Simulation summary

Calculations on a surface Si atom (bonded to 4 Ni, and to O of the adsorbate; level with the adsorbate-free surface's top heavy atom) beside intact adsorbed O2 on clean NiSi(010) surface (indexed in Pnma with b as the shortest axis) (surface concentration Γ = 0.89 nm⁻²) with r2SCAN+rVV10 (remark: the thin slab distorts; the surface is metastable, as it has a lower form; at best metastable, as a reacted form is lower) yield a shortest Si–Ni bond length of 2.27 Å, a longest Si-Ni bond distance of 2.36 Å and a surface–adsorbate Si–O bond length of 1.70 Å.